DFT results

[sX-LDA] B4P2AsSb in P-4m2: computed energy band gap = 1.04 eV
[PBEsol] AgCuCaBa in Amm2, on the lattice of BaCaAuAg: computed energy band gap = 0.00 eV